We ran PET-OMat-S (machine-learned potential) on RbAu3AsI [P3m1] and found that its average volume per atom is 35 Å³ per atom.